DFT (r2SCAN) gives Rb2YbNb2O7 in I4/mmm an Yb 5d projected DOS at the Fermi level (states/eV per Yb atom) of 0.009, an Yb 4f projected DOS at the Fermi level (states/eV per Yb atom) of 4.88, a Nb 4d projected DOS at the Fermi level (states/eV per Nb atom) of 0.26 and an O 2p projected DOS at the Fermi level (states/eV per O atom) of 0.016. DFT (r2SCAN) predicts that La2Ir3AgGa4 in P-4m2 has a La 5d projected DOS at the Fermi level (states/eV per La atom) of 1.00, a La 4f projected DOS at the Fermi level (states/eV per La atom) of 0.13, an Ir 5d projected DOS at the Fermi level (states/eV per Ir atom) of 0.72, an Ag 4d projected DOS at the Fermi level (states/eV per Ag atom) of 0.14, a Ga 4s projected DOS at the Fermi level (states/eV per Ga atom) of 0.065 and a Ga 4p projected DOS at the Fermi level (states/eV per Ga atom) of 0.64. DFT (r2SCAN) predicts that Ni3FeCa2P4 in P-4m2 has a Ca 3d projected DOS at the Fermi level (states/eV per Ca atom) of 0.18, a Fe 3d projected DOS at the Fermi level (states/eV per Fe atom) of 0.93, a Ni 3d projected DOS at the Fermi level (states/eV per Ni atom) of 0.51 and a P 3p projected DOS at the Fermi level (states/eV per P atom) of 0.26. DFT (r2SCAN) gives AuPt2Mn in P4/mmm a Mn 3d projected DOS at the Fermi level (states/eV per Mn atom) of 0.16, a Pt 5d projected DOS at the Fermi level (states/eV per Pt atom) of 0.44 and an Au 5d projected DOS at the Fermi level (states/eV per Au atom) of 0.17. DFT (r2SCAN) predicts that HgPd5Se in P4/mmm has a Pd 4d projected DOS at the Fermi level (states/eV per Pd atom) of 0.29, a Hg 5d projected DOS at the Fermi level (states/eV per Hg atom) of 0.013 and a Se 4p projected DOS at the Fermi level (states/eV per Se atom) of 0.47. r2SCAN+rVV10 gives K2CeUS4 in P2/m a Ce 5d projected DOS at the Fermi level (states/eV per Ce atom) of 0.017, a Ce 4f projected DOS at the Fermi level (states/eV per Ce atom) of 0.006, a U 6d projected DOS at the Fermi level (states/eV per U atom) of 0.020, a U 5f projected DOS at the Fermi level (states/eV per U atom) of 0.15 and a S 3p projected DOS at the Fermi level (states/eV per S atom) of 0.004. DFT (r2SCAN) predicts that Hf2CAs in R3m has a Hf 5d projected DOS at the Fermi level (states/eV per Hf atom) of 0.64, a C 2p projected DOS at the Fermi level (states/eV per C atom) of 0.12, an As 4s projected DOS at the Fermi level (states/eV per As atom) of 0.010 and an As 4p projected DOS at the Fermi level (states/eV per As atom) of 0.37. DFT (r2SCAN) predicts that Rh3V2 in Immm has a V 3d projected DOS at the Fermi level (states/eV per V atom) of 1.35 and a Rh 4d projected DOS at the Fermi level (states/eV per Rh atom) of 0.51. DFT (r2SCAN) gives Al3Rh2NiZrHf2 in Amm2 a Hf 5d projected DOS at the Fermi level (states/eV per Hf atom) of 0.54, a Zr 4d projected DOS at the Fermi level (states/eV per Zr atom) of 0.62, a Ni 3d projected DOS at the Fermi level (states/eV per Ni atom) of 0.39, a Rh 4d projected DOS at the Fermi level (states/eV per Rh atom) of 0.40 and an Al 3p projected DOS at the Fermi level (states/eV per Al atom) of 0.38. DFT (r2SCAN) predicts that SnIn2Zn2 in P4/mbm has a Zn 3d projected DOS at the Fermi level (states/eV per Zn atom) of 0.009, an In 5s projected DOS at the Fermi level (states/eV per In atom) of 0.14, an In 5p projected DOS at the Fermi level (states/eV per In atom) of 0.41, a Sn 5s projected DOS at the Fermi level (states/eV per Sn atom) of 0.092 and a Sn 5p projected DOS at the Fermi level (states/eV per Sn atom) of 0.47. DFT (r2SCAN) gives Zn2CuLa3 in Cmmm a La 5d projected DOS at the Fermi level (states/eV per La atom) of 1.33, a La 4f projected DOS at the Fermi level (states/eV per La atom) of 0.11, a Cu 3d projected DOS at the Fermi level (states/eV per Cu atom) of 0.18 and a Zn 3d projected DOS at the Fermi level (states/eV per Zn atom) of 0.020. DFT (r2SCAN) gives SrPdGe3 in I4mm a Sr 4d projected DOS at the Fermi level (states/eV per Sr atom) of 0.20, a Pd 4d projected DOS at the Fermi level (states/eV per Pd atom) of 0.22, a Ge 4s projected DOS at the Fermi level (states/eV per Ge atom) of 0.052 and a Ge 4p projected DOS at the Fermi level (states/eV per Ge atom) of 0.35. DFT (r2SCAN) predicts that Ag2MgSc8 in C2/m has a Sc 3d projected DOS at the Fermi level (states/eV per Sc atom) of 1.19 and an Ag 4d projected DOS at the Fermi level (states/eV per Ag atom) of 0.10. DFT (r2SCAN) gives Pd5Sb in C2/m a Pd 4d projected DOS at the Fermi level (states/eV per Pd atom) of 0.42, a Sb 5s projected DOS at the Fermi level (states/eV per Sb atom) of 0.12 and a Sb 5p projected DOS at the Fermi level (states/eV per Sb atom) of 0.35. DFT (r2SCAN) predicts that Al3Pt12Sb in P4/mmm has a Pt 5d projected DOS at the Fermi level (states/eV per Pt atom) of 0.56, an Al 3p projected DOS at the Fermi level (states/eV per Al atom) of 0.021, a Sb 5s projected DOS at the Fermi level (states/eV per Sb atom) of 0.001 and a Sb 5p projected DOS at the Fermi level (states/eV per Sb atom) of 0.048. DFT (r2SCAN) predicts that Zn8PdIr2 in Cmmm has an Ir 5d projected DOS at the Fermi level (states/eV per Ir atom) of 0.68, a Pd 4d projected DOS at the Fermi level (states/eV per Pd atom) of 0.13 and a Zn 3d projected DOS at the Fermi level (states/eV per Zn atom) of 0.010.